With PBEsol, we obtain for niobia (space group #59) a computed VBM–CBM gap of 1.92 eV. As measured, Nb2O5 (phase not stated) has a band gap of 3.48 eV.
Calculations on Tl2In2IClBr2 (space group #99) with PBE yield a computed VBM–CBM gap of 1.54 eV.
Calculations on the (010) facet of orthorhombic bismuth fluoride (10.8 Å thin film) with HSE06@PBE yield a computed VBM–CBM gap of 6.06 eV.
With PBE, we obtain for the (0001) surface of Y2O3 (space group R-3c) (5.1 Å film) a computed VBM–CBM gap of 2.02 eV. As measured, bulk Y2O3 (Ia-3) has a band gap of 5.6 eV (approximate).